Ti3W3Al2C4 (space group P3m1) was studied in GAM, where its E_f equals -0.11 eV/atom.